Calculated properties

We ran GW (G0W0 from r²SCAN) on ScGe2SbTe5 (P3m1) (+2% biaxial strain in the (0001) plane, other dimensions held) and found that its calculated bandgap is 0.67 eV. When ordered Ba0.2Sr0.8O (C2/m) is calculated with rigid-ion Morse (force field) (remark: without LO-TO splitting), the highest Γ-point phonon frequency is 446 cm-1.